Simulation summary

r2SCAN run on hexagonal TmHg3 (No. 194) finished: Re(ε) at 633 nm = -17, optical dielectric constant (imaginary part, 633 nm) = 14